Calculated properties

Task: estimate the ωB97X-D3(BJ) result for the gas-phase reaction MoO2Br2 + Si(OH)(OSiH3)3 → MoO2(OH)Br + SiBr(OSiH3)3 (second reactant: a molecular model of a lone silanol; surface modeled: silica).
Answer: reacting Mo-Br bond length in reactant 1 2.38 angstrom, MBO(Mo–Br) for the reacting bond in the first reactant 1.03, Hirshfeld charge of Mo in the first reactant 0.83 e, length of the reacting Si–O bond in the second reactant 1.63 angstrom, Mayer bond order of the reacting Si-O bond in the second reactant 1.34 and Hirshfeld charge of the reacting Si atom in the second reactant 0.61 e

Task: estimate the ωB97X-D3(BJ) result for the reactant complex of the gas-phase ligand exchange MoO2Br2 + Al(CH3)2Cl → MoO2BrCl + Al(CH3)2Br (singlet).
Answer: scissile Mo–Br bond distance 2.38 angstrom, Mayer bond order for the molybdenum–bromine bond that undergoes cleavage in the reaction 1.13, scissile Al–Cl bond distance 2.24 angstrom, Mayer bond order for the aluminum–chlorine bond that undergoes cleavage in the reaction 0.68, Mo–Cl distance (bond formed in the reaction) 2.75 angstrom and Mayer bond index of the Mo-Cl bond that the reaction creates 0.46

Task: estimate the ωB97X-D3(BJ) result for the transition state of the gas-phase protolysis MoO2Br2 + HN(CH3)2 → MoO2(N(CH3)2)Br + HBr (singlet path).
Answer: distance between the Mo and Br atoms of the bond being broken 3.55 angstrom, bond order (Mayer) of the Mo–Br bond undergoing cleavage 0.16, distance between the H and N atoms of the bond being broken 1.38 angstrom, bond order (Mayer) of the H–N bond undergoing cleavage 0.27, Mo-N distance (forming bond) 1.99 angstrom and MBO(Mo···N) for the bond being formed 0.79

Task: estimate the ωB97X-D3(BJ) result for the vapor-phase conversion of MoO2Br2 and SiH2I2 into MoO2BrI and SiH2BrI by exchange of ligands.
Answer: reacting Mo-Br bond length in reactant 1 2.38 angstrom, MBO(Mo–Br) for the reacting bond in the first reactant 1.03, Hirshfeld charge of Mo in the first reactant 0.83 e, length of the reacting Si–I bond in the second reactant 2.41 angstrom, Mayer bond order of the reacting Si-I bond in the second reactant 1.18 and Hirshfeld partial charge on the Si atom of the second reactant 0.24 e

Task: estimate the ωB97X-D3(BJ) result for the gas-phase ligand exchange MoO2Br2 + Al(N(CH3)2)3 → MoO2(N(CH3)2)Br + Al(N(CH3)2)2Br.
Answer: reacting Mo-Br bond length in reactant 1 2.38 angstrom, MBO(Mo–Br) for the reacting bond in the first reactant 1.03, Hirshfeld charge of Mo in the first reactant 0.83 e, length of the reacting Al–N bond in the second reactant 1.78 angstrom, Mayer bond order of the reacting Al-N bond in the second reactant 1.11 and Hirshfeld partial charge on the Al atom of the second reactant 0.58 e

Q: What does ωB97X-D3(BJ) give for the reactant complex of the gas-phase reaction MoO2Br2 + B(OH)(OSiH3)2 → MoO2(OB(OSiH3)2)Br + HBr (singlet; second reactant: a molecular model of boron's hydroxyl; surface modeled: silica)?
A: The scissile Mo–Br bond distance is 2.43 angstrom, the Mayer bond order for the molybdenum–bromine bond that undergoes cleavage in the reaction is 0.96, the scissile H–O bond distance is 0.97 angstrom, the Mayer bond order for the hydrogen–oxygen bond that undergoes cleavage in the reaction is 0.87, the Mo–O distance (bond formed in the reaction) is 2.47 angstrom and the Mayer bond index of the Mo-O bond that the reaction creates is 0.17.

Q: What does ωB97X-D3(BJ) give for the vapor-phase conversion of MoO2Br2 and Al(CH3)2Cl into MoO2BrCl and Al(CH3)2Br by exchange of ligands?
A: The reacting Mo-Br bond length in reactant 1 is 2.38 angstrom, the MBO(Mo–Br) for the reacting bond in the first reactant is 1.03, the Hirshfeld charge of Mo in the first reactant is 0.83 e, the length of the reacting Al–Cl bond in the second reactant is 2.11 angstrom, the Mayer bond order of the reacting Al-Cl bond in the second reactant is 1.14 and the Hirshfeld partial charge on the Al atom of the second reactant is 0.58 e.

Task: estimate the ωB97X-D3(BJ) result for the reaction MoO2Br2(g) + SiH4(g) → MoO2(SiH3)Br(g) + HBr(g).
Answer: reacting Mo-Br bond length in reactant 1 2.38 angstrom, MBO(Mo–Br) for the reacting bond in the first reactant 1.03, Hirshfeld charge of Mo in the first reactant 0.83 e, length of the reacting H–Si bond in the second reactant 1.48 angstrom and Mayer bond order of the reacting H-Si bond in the second reactant 0.96